{"formula": "MgS₃Zn₂", "sg": "No. 44", "xc": "r²SCAN+rVV10", "shear modulus [GPa]": 29, "Young's modulus [GPa]": 76}
{"formula": "As₄S₃Sc₄", "sg": "No. 164", "xc": "DFT-r2SCAN", "net magnetic moment [μB/atom]": 0.00}
{"formula": "Au₃InO₆", "sg": "No. 166", "case": "temperature: 900, bands: hse06, carriers: electrons, doping: 19", "xc": "strained cells' levels (r²SCAN, without spin-orbit coupling)", "electrons' deformation potential [eV]": 1.2}
{"formula": "BeZn8As6", "sg": "Cmm2", "xc": "DFT-r2SCAN", "net magnetic moment [μB/atom]": 0.00}